We ran r2SCAN meta-GGA on NaCeAu2P2 in P-3m1 and found that its interband imaginary permittivity ε″ at 0.5 eV is 9.1, its interband imaginary permittivity ε″ at 0.75 eV is 6.1, its interband imaginary permittivity ε″ at 1 eV is 5.8, its interband imaginary permittivity ε″ at 1.25 eV is 11, its interband imaginary permittivity ε″ at 1.5 eV is 12 and its interband imaginary permittivity ε″ at 2 eV is 15.
We ran r2SCAN meta-GGA on V3Ni4P4 in Pm and found that its stiffness coefficient c46 is 2.1 GPa.
We ran r2SCAN meta-GGA on YTi2Pd8 in C2/m and found that its interband imaginary permittivity ε″ at 3 eV is 20 and its interband imaginary permittivity ε″ at 5 eV is 8.2.
We ran r2SCAN meta-GGA on HfTiZn in P4/nmm and found that its L* (CIELAB colour) is 78, its CIELAB red-green coordinate a* is 0.00, its b* value is 1 and its CIE 1976 a,b chroma is 1.
We ran r2SCAN meta-GGA on In2IrO6 in P42/mnm and found that its mean combined spin moment of each Ir atom and the polarization it induces is 1 μB.
When AgInSnSe4 in I-4 is calculated with r2SCAN+rVV10, the Ag-site Vzz is 1.62 ×10²¹ V/m², the electric field gradient asymmetry η at the silver nucleus is 0.00, the In-site Vzz is 3.63 ×10²¹ V/m², the electric field gradient asymmetry η at the indium nucleus is 0.00, the In quadrupolar coupling constant CQ (absolute value) is 67.7 MHz and the highest nuclear quadrupole resonance frequency of indium is 11.3 MHz.
We ran HSE06 hybrid DFT on hexagonal yttrium(III) hydroxide in P63/m and found that its calculated minimum direct band gap is 5.55 eV and its calculated band gap including spin-orbit coupling is 5.55 eV.
When C2H3CuN4 in P21/c is calculated with r2SCAN+rVV10, the calculated E_gap is 2.39 eV.
We ran r2SCAN+rVV10 on chlorine monofluoride in P21/c and found that its distance to the convex hull is 65 meV atom⁻¹, its atomization energy per atom is 1.59 eV per atom and its theoretical density is 2.55 g cm⁻³.
We ran r2SCAN+rVV10 on Rb2YBiSe4 in P2/m and found that its E_form is -1.48 eV per atom.
We ran r2SCAN meta-GGA on InAs3O9 in Cc and found that its mean In Bader volume is 11.6 Å³, its mean As Bader volume is 8.0 Å³ and its mean O Bader volume is 17.0 Å³.
We ran r2SCAN+rVV10 on SrCaMnSe3 in Cmcm and found that its calculated minimum direct band gap is 2.00 eV.
When Sr6PaO8 in Fm-3m is calculated with r2SCAN meta-GGA, the volume is 18.2 Å^3/atom.
We ran r2SCAN+rVV10 on C16H14N2OS in P21 and found that its shear elastic modulus is 5.3 GPa, its Young's modulus E is 13.8 GPa, its Poisson ratio (ν) is 0.30, its theoretical density is 1.41 g cm⁻³, its bulk modulus (K) is 11.7 GPa and its universal anisotropy factor AU is 1.4.
When Sc4AuCBi in Cmcm is calculated with r2SCAN meta-GGA, the nearest-neighbour bond length d(Sc–C) is 2.23 Å, the nearest-neighbour bond length d(Sc–Au) is 2.81 Å and the nearest-neighbour bond length d(Sc–Bi) is 2.92 Å.
When CaLa2Zn4Si4 in Immm is calculated with HSE06 hybrid DFT, the calculated E_gap is 0.00 eV.
We ran r2SCAN meta-GGA on Ca2Pd3In5 in Cmc21 and found that its per-atom electron population of the occupied Pd(4d) states is 9.4, its mean energy of the filled palladium 4d states measured from the Fermi level is -3.16 eV, its per-atom electron population of the occupied In(5s) states is 1.2, its mean energy of the filled indium 5s states measured from the Fermi level is -5.56 eV, its per-atom electron population of the occupied In(5p) states is 2.2 and its mean energy of the filled indium 5p states measured from the Fermi level is -2.73 eV.
When Zr3FeGa3Ge2 in P-62m is calculated with r2SCAN meta-GGA, the nearest-neighbour bond length d(Fe–Ga) is 2.52 Å, the nearest-neighbour bond length d(Zr–Fe) is 2.61 Å and the nearest-neighbour bond length d(Ga–Ge) is 2.62 Å.
We ran r2SCAN meta-GGA on FrSb(PO4)2 in P-3 and found that its electron eff. mass (ab plane) is 0.91 mₑ and its effective mass of electrons along the crystallographic c axis is 1.7 mₑ.
When NaCl-type yttrium monophosphide is calculated with r2SCAN meta-GGA, the per-atom electron population of the occupied Y(4d) states is 1.9, the per-atom electron population of the occupied P(3p) states is 4.0 and the mean energy of the filled phosphorus 3p states measured from the Fermi level is -2.18 eV.
When Ag7Au5 in C2/m is calculated with r2SCAN meta-GGA, the Bader partial charge averaged over Ag sites is 0.17 e and the Bader partial charge averaged over Au sites is -0.24 e.
We ran r2SCAN+rVV10 on AlHCl4 in C2/c and found that its E_form is -1.39 eV per atom.
When AgGaSeS in Cc is calculated with r2SCAN meta-GGA, the stiffness coefficient c46 is -2.2 GPa.
We ran r2SCAN meta-GGA on Na3PaF8 in Pm-3m and found that its nearest-neighbour bond length d(Pa–F) is 2.21 Å and its nearest-neighbour bond length d(Na–F) is 2.40 Å.